Simulation summary

BeTe [F-43m], under (111)[11-2] shear, all other stress components relaxed / RPBE / true shear stress τ at γ = 42% 6.53 GPa / true shear stress τ at γ = 44.2% 6.56 GPa / true shear stress τ at γ = 45.5% 6.57 GPa / true shear stress τ at γ = 46.4% 6.53 GPa